Simulation summary

an O vacancy near the interface of amorphous La2O3 on amorphous HfO2 (1.2 Å into the amorphous La2O3 from interface 1, at a site bonded to 1 Hf + 3 La) was studied in r2SCAN meta-GGA (remark: one site in one model; one charge is only metastable; the glass itself may hold the carrier; the same calculation in HSE06 missed its lab check), where its thermodynamic transition level ε(-1/-2) relative to the valence band maximum of amorphous La2O3 equals 3.85 eV.